DFT results

Formula & Space group & Theory & Result \\
\hline
InAs2Te & P4/mmm & r2SCAN+rVV10 & V/N 24.4 A^3/atom \\
tetragonal CdMgTe2 & No. 115 & DFT (r2SCAN) & largest eigenvalue of κ_lat (r2SCAN, phonon BTE, T = 300 K) 6.21 W/m-K \\